Simulation summary

cubic HfFe2Ge [Fm-3m], V_{Hf}^{0}, 32-atom simulation cell / GGA-PBEsol (remark: doubtful: the moment doesn't fit the electron count, so bands are partly filled on this k-mesh) / total magnetic moment per cell: 3.774 μ_B / largest atomic spin magnetic moment: 0.608 μ_B
1T-palladium diselenide, Pt_{Pd}, 1 in every 9 substituted / r²SCAN (remark: doubtful: it includes the strain energy of another functional's geometry) / energy of substitution: -0.39 eV
monoclinic Hf2Zr3Se7Te3 [Cm] / rVV10 / calculated electronic band gap: 0.00 eV
orthorhombic NiAg11Sn4 [Pmm2], In_{Sn} (site 1 of 4), 1 in every 8 substituted / LDA (remark: doubtful: it includes the strain energy of another functional's geometry) / energy of substitution: -0.29 eV
HfZr2Se3Te3, Br_{Te} (site 3 of 3) in a sheet, 1 in every 9 substituted / PET-OMAD-S (machine-learned potential) / energy of substitution: -1.02 eV
hexagonal YbPt2B [P6222], V_{B}^{0}, pure-element reservoirs, 36-atom supercell / GGA-PBEsol / defect formation energy: 1.78 eV
monoclinic Au6AgSn5 [Pm] / MS-B86bl / DOS within ~0.4 eV of EF: 0.367 states/eV per atom
corundum-type gallium sesquioxide, (0001) slab, 9.0 Å thick film / HSE06@PBE / calculated electronic band gap: 4.54 eV [expt.: bulk Ga2O3 (α, corundum, R-3c): band gap 5.1 eV]
monoclinic Pd8Au3 [C2/m], (100) slab, 8.5 Å thick film / HSE / DOS within ~0.2 eV of EF: 0.689 states/eV per atom
Ni3GeS4 [I-42m], Cr substituting for Ni (site 1 of 2), 1 in 12 / r²SCAN / DOS within ~0.4 eV of EF: 0.678 states/eV per atom / DOS spin polarization near EF: 13.76 % / largest atomic spin magnetic moment: 3.163 μ_B
monoclinic Tl2HfCl4IBr [Cm] / GGA-PBEsol / G_VRH: 4.03 GPa / Hill Young's modulus EH: 10.97 GPa / ω_max(Γ) of the simulation cell: 314.8 cm^-1 / formation energy referenced to the C2/m phases of Tl2HfCl4Br2 and Tl2HfCl4I2: 1.776 meV per atom / ν (Hill average): 0.359 / longitudinal wave velocity of the polycrystalline aggregate: 1.791 km s⁻¹
orthorhombic La3Ni2Ge2 [Immm] / LDA / DOS within ~0.2 eV of EF: 0.909 states/eV per atom
monoclinic SrOsO3 [C2/m] / r²SCAN / DOS within ~0.2 eV of EF: 0.272 states/eV per atom
monoclinic MgPt2Si2 [C2/m], (010) slab, 10.3 Å thick film / HISS / calculated electronic band gap: 0.00 eV
cubic elemental iron (Fe) [Fm-3m], (001) slab, 3.4 Å thick film / vdW-DF-C09 (remark: doubtful: it includes the strain energy of another functional's geometry) / surface formation energy: 3.30 J/m^2 [expt.: Fe (Im-3m): mean surface energy 2.1 J/m² (generally measured just below the melting point)]
monoclinic CaPt3B [Pm] / r²SCAN / DOS within ~0.4 eV of EF: 0.326 states/eV per atom